formula; space group; theory; theoretical band gap [eV]
CoRh3O6; Pc; r²SCAN+U; 0.00